First-principles data

Within r2SCAN, orthorhombic Zr6PdZn5 in Immm is found to have a 4d orbital population per Zr atom (occupied states) of 3.4, an occupied Zr 4d band center relative to the Fermi level of -1.80 eV, a 4d orbital population per Pd atom (occupied states) of 9.2, an occupied Pd 4d band center relative to the Fermi level of -3.67 eV, a 3d orbital population per Zn atom (occupied states) of 9.9 and an occupied Zn 3d band center relative to the Fermi level of -7.34 eV.
cubic Mn3AuN in Pm-3m was studied in r2SCAN, where its 3d orbital population per Mn atom (occupied states) equals 5.5, its occupied Mn 3d band center relative to the Fermi level equals -3.01 eV, its 5d orbital population per Au atom (occupied states) equals 9.6, its occupied Au 5d band center relative to the Fermi level equals -5.10 eV, its 2p orbital population per N atom (occupied states) equals 4.4 and its occupied N 2p band center relative to the Fermi level equals -5.93 eV.
monoclinic La5Ga4 in C2/m was studied in r2SCAN, where its 4p orbital population per Ga atom (occupied states) equals 2.1 and its occupied Ga 4p band center relative to the Fermi level equals -1.43 eV.
hexagonal YAuSi in P6_3/mmc was studied in r2SCAN, where its 4d orbital population per Y atom (occupied states) equals 2.0, its occupied Y 4d band center relative to the Fermi level equals -2.82 eV, its 5d orbital population per Au atom (occupied states) equals 9.5, its occupied Au 5d band center relative to the Fermi level equals -5.72 eV, its 3p orbital population per Si atom (occupied states) equals 3.4 and its occupied Si 3p band center relative to the Fermi level equals -2.98 eV.
Rh2O3(II)-type Al2O3 was studied in r2SCAN, where its 3p orbital population per Al atom (occupied states) equals 0.7, its normalized first moment of the occupied Al 3p projected density of states about the VBM equals -3.80 eV, its 2p orbital population per O atom (occupied states) equals 5.2 and its normalized first moment of the occupied O 2p projected density of states about the VBM equals -2.60 eV.
Within r2SCAN, Ta3VC2As2 in P3m1 is found to have a 5d orbital population per Ta atom (occupied states) of 4.0, an occupied Ta 5d band center relative to the Fermi level of -4.21 eV, a 3d orbital population per V atom (occupied states) of 3.9, an occupied V 3d band center relative to the Fermi level of -2.86 eV, a 2p orbital population per C atom (occupied states) of 3.3 and an occupied C 2p band center relative to the Fermi level of -5.12 eV.
monoclinic Li3PuS4 in P2/c was studied in r2SCAN, where its 6d orbital population per Pu atom (occupied states) equals 2.7, its 5f orbital population per Pu atom (occupied states) equals 5.0, its normalized first moment of the occupied Pu 5f projected density of states about the VBM equals -1.41 eV, its 3p orbital population per S atom (occupied states) equals 4.7 and its normalized first moment of the occupied S 3p projected density of states about the VBM equals -1.77 eV.
Within r2SCAN+U, tetragonal Ba3Fe2O7 in I4/mmm is found to have a 5p orbital population per Ba atom (occupied states) of 5.9, an occupied Ba 5p band center relative to the Fermi level of -10.60 eV, a 3d orbital population per Fe atom (occupied states) of 5.7, an occupied Fe 3d band center relative to the Fermi level of -5.89 eV, a 2p orbital population per O atom (occupied states) of 5.2 and an occupied O 2p band center relative to the Fermi level of -2.16 eV.
Cs2CrTe3O12 in R-3m was studied in r2SCAN, where its 5p orbital population per Cs atom (occupied states) equals 6.0, its normalized first moment of the occupied Cs 5p projected density of states about the VBM equals -6.42 eV, its 3d orbital population per Cr atom (occupied states) equals 3.9, its normalized first moment of the occupied Cr 3d projected density of states about the VBM equals -3.04 eV, its 5s orbital population per Te atom (occupied states) equals 0.7 and its normalized first moment of the occupied Te 5s projected density of states about the VBM equals -10.72 eV.
Within r2SCAN+rVV10, Ca5PbBr12 in C2/m is found to have a 6s orbital population per Pb atom (occupied states) of 2.0, a normalized first moment of the occupied Pb 6s projected density of states about the VBM of -6.21 eV, a 6p orbital population per Pb atom (occupied states) of 1.4, a 4p orbital population per Br atom (occupied states) of 5.7 and a normalized first moment of the occupied Br 4p projected density of states about the VBM of -1.61 eV.
Within r2SCAN, orthorhombic Mn8Ge in Fmmm is found to have a 3d orbital population per Mn atom (occupied states) of 5.6, an occupied Mn 3d band center relative to the Fermi level of -3.53 eV, a 4s orbital population per Ge atom (occupied states) of 1.6, an occupied Ge 4s band center relative to the Fermi level of -9.38 eV, a 4p orbital population per Ge atom (occupied states) of 3.7 and an occupied Ge 4p band center relative to the Fermi level of -3.88 eV.
Within r2SCAN, orthorhombic NbRhIn in Immm is found to have a 4d orbital population per Nb atom (occupied states) of 4.2, an occupied Nb 4d band center relative to the Fermi level of -2.32 eV, a 4d orbital population per Rh atom (occupied states) of 8.3, an occupied Rh 4d band center relative to the Fermi level of -2.70 eV, a 5s orbital population per In atom (occupied states) of 1.0 and an occupied In 5s band center relative to the Fermi level of -6.77 eV.
monoclinic Tb4N2Se3 in C2/m was studied in r2SCAN, where its 5d orbital population per Tb atom (occupied states) equals 1.6, its normalized first moment of the occupied Tb 5d projected density of states about the VBM equals -2.13 eV, its 2p orbital population per N atom (occupied states) equals 4.1, its normalized first moment of the occupied N 2p projected density of states about the VBM equals -1.39 eV, its 4p orbital population per Se atom (occupied states) equals 4.7 and its normalized first moment of the occupied Se 4p projected density of states about the VBM equals -2.25 eV.
PdPt4InGe in P4/mmm was studied in r2SCAN, where its 5p orbital population per In atom (occupied states) equals 2.0, its occupied In 5p band center relative to the Fermi level equals -4.18 eV, its 4s orbital population per Ge atom (occupied states) equals 1.4, its occupied Ge 4s band center relative to the Fermi level equals -9.89 eV, its 4p orbital population per Ge atom (occupied states) equals 2.8 and its occupied Ge 4p band center relative to the Fermi level equals -4.66 eV.
orthorhombic Y2NiPt2 in Immm was studied in r2SCAN, where its 4d orbital population per Y atom (occupied states) equals 2.0, its occupied Y 4d band center relative to the Fermi level equals -2.89 eV, its 3d orbital population per Ni atom (occupied states) equals 8.9, its occupied Ni 3d band center relative to the Fermi level equals -1.44 eV, its 5d orbital population per Pt atom (occupied states) equals 9.0 and its occupied Pt 5d band center relative to the Fermi level equals -3.88 eV.
Within r2SCAN+rVV10, orthorhombic Rb2AgInAs2 in Ibam is found to have a 4p orbital population per Rb atom (occupied states) of 6.0, a normalized first moment of the occupied Rb 4p projected density of states about the VBM of -12.19 eV, a 4d orbital population per Ag atom (occupied states) of 9.9, a normalized first moment of the occupied Ag 4d projected density of states about the VBM of -4.05 eV, a 5s orbital population per In atom (occupied states) of 1.0 and a normalized first moment of the occupied In 5s projected density of states about the VBM of -6.03 eV.
Within r2SCAN, rhombohedral Ba3In2Sn7 in R-3m is found to have a 5s orbital population per Sn atom (occupied states) of 1.6, an occupied Sn 5s band center relative to the Fermi level of -6.93 eV, a 5p orbital population per Sn atom (occupied states) of 2.8 and an occupied Sn 5p band center relative to the Fermi level of -2.76 eV.
orthorhombic LaRh5P2 in Immm was studied in r2SCAN, where its 3p orbital population per P atom (occupied states) equals 3.3 and its occupied P 3p band center relative to the Fermi level equals -5.33 eV.
Within r2SCAN, La4Ni3Al16 in P4/mmm is found to have a 3p orbital population per Al atom (occupied states) of 2.0 and an occupied Al 3p band center relative to the Fermi level of -3.28 eV.
Within r2SCAN, Bi3In5O12 in Ia-3d is found to have a 6s orbital population per Bi atom (occupied states) of 1.8, a normalized first moment of the occupied Bi 6s projected density of states about the VBM of -8.29 eV, a 6p orbital population per Bi atom (occupied states) of 1.3, a normalized first moment of the occupied Bi 6p projected density of states about the VBM of -3.39 eV, a 5s orbital population per In atom (occupied states) of 0.6 and a normalized first moment of the occupied In 5s projected density of states about the VBM of -4.85 eV.
Within r2SCAN, cubic Zr4Ir7Ga6 in Im-3m is found to have a 4d orbital population per Zr atom (occupied states) of 2.9, an occupied Zr 4d band center relative to the Fermi level of -2.96 eV, a 5d orbital population per Ir atom (occupied states) of 7.9, an occupied Ir 5d band center relative to the Fermi level of -3.04 eV, a 4s orbital population per Ga atom (occupied states) of 1.1 and an occupied Ga 4s band center relative to the Fermi level of -7.20 eV.
Within r2SCAN+rVV10, triclinic C7H17Cl3NOTa in P-1 is found to have a 2p orbital population per N atom (occupied states) of 3.7, a normalized first moment of the occupied N 2p projected density of states about the VBM of -3.62 eV, a 1s orbital population per H atom (occupied states) of 0.7, a normalized first moment of the occupied H 1s projected density of states about the VBM of -4.58 eV, a 5d orbital population per Ta atom (occupied states) of 2.7 and a normalized first moment of the occupied Ta 5d projected density of states about the VBM of -3.44 eV.
Within r2SCAN+rVV10, orthorhombic Sr2Pd3Bi3 in Immm is found to have a 4d orbital population per Pd atom (occupied states) of 9.5, an occupied Pd 4d band center relative to the Fermi level of -2.80 eV, a 6s orbital population per Bi atom (occupied states) of 1.7, an occupied Bi 6s band center relative to the Fermi level of -11.30 eV, a 6p orbital population per Bi atom (occupied states) of 3.8 and an occupied Bi 6p band center relative to the Fermi level of -2.88 eV.
Within r2SCAN+U, triclinic Co4TeO8 in P-1 is found to have a 2p orbital population per O atom (occupied states) of 5.0 and a normalized first moment of the occupied O 2p projected density of states about the VBM of -3.65 eV.